Simulation summary

| formula | space group | system | functional | hole effective mass (harmonic mean over directions) [mₑ] | total energy per atom referenced to zero strain [meV per atom] | mean in-plane stress (negative in compression) [GPa] |
|---|---|---|---|---|---|---|
| GaCdZnLiSe4 | I-4, No. 82 | +1.5% isotropic strain within the (110) plane | DFT (PBEsol) | 0.325 | 2.616 | 1.178 |